Computed values

formula	symmetry	system	measured	functional	result
NaBa2O6I	Fm-3m	(110) surface, 5.9 Å film	-	HSE06 hybrid DFT	computed E$_g$^dir 3.954 eV
As1 Co1 Te1	P2$_1$3	-	-	r2SCAN+rVV10	volume per atom 17.7 Å^3/atom
Rh4 Sb3 Sr2 Y1	P-4m2	neutral Rh monovacancy (site 3 of 3), pure-element reservoirs, 30-atom supercell	-	GGA-PBEsol	defect formation enthalpy ΔH$_f$ 0.86 eV
LiH3Se2O6	P1	neutral Se interstitial, 72-atom cell	undoped LiH3Se2O6 (Pc): optical gap 4.9 eV (single crystal, 298 K, approximate value, optical absorption edge)	GW (G0W0@r2SCAN)	computed widest gap in the density of states around E$_F$ 5.564 eV; computed gap between the highest occupied and lowest unoccupied levels 5.564 eV